compound & symmetry & system & observed & functional & remark & result \\
\hline
ordered Mg$_{0.5}$Zn$_{0.5}$Te & P$\bar{4}$m2 & - & - & PBE & - & average volume per atom 32 Å3/atom \\
rutile TiO$_{2}$ & P4$_{2}$/mnm & +2% uniaxial strain along [100], other dimensions held & unstrained TiO2 (rutile, P42/mnm): smallest direct gap = 3.2 eV & HSEsol & - & computed smallest direct gap 3.280 eV \\
K$_{2}$Si$_{4}$O$_{9}$ & P$\bar{1}$ & - & - & PBEsol & - & maximum first-shell bond length around potassium 3.062 Å \\
Ba$_{3}$HfTi$_{2}$O$_{9}$ & Pmm2 & -0.8% uniaxial strain along [010] & - & r2SCAN & - & E(ε) − E(0) 0.786 meV per atom; axial stress under uniaxial loading (tensile positive) -2.139 GPa \\
RuAl & P-6m2 & on the lattice of CoAl & - & PET-OMat-S (machine-learned potential) & without LO-TO splitting & maximum zone-center phonon frequency (no LO-TO splitting) 481 cm-1 \\
SnCO$_{4}$ & Cc & - & - & PBE & - & polycrystalline shear modulus in the Voigt-Reuss-Hill approximation 23.71 GPa; Young's modulus (Voigt–Reuss–Hill average) 60.13 GPa; VRH Poisson's ratio 0.268; speed of sound (longitudinal, polycrystalline) 4.321 km/s; transverse acoustic velocity v$_{T}$ in polycrystalline form 2.434 km/s \\
VO2Br & P4/mmm & - & - & PBEsol & - & N(E) within ~0.2 eV of E$_{F}$ 0.247 states/eV per atom; average electron speed at the Fermi level 2.910 10⁵ m/s \\
α-quartz GeO$_{2}$ & P3$_{2}$21 & -0.75% uniaxial strain along [1-100] & unstrained GeO2 (hexagonal, quartz type, P3121): band gap = 6.6 eV & WC & - & computed smallest direct gap 3.014 eV \\